Computed values

At the PBEsol level, NaCd intermetallic [Pmmn] (ε_[100] = -1.2%, uniaxial) shows an average volume per atom of 23.9 Å^3/atom.
At the r2SCAN level, AgCuRu2 [Pmmm] shows an average volume per atom of 14.1 Å^3/atom.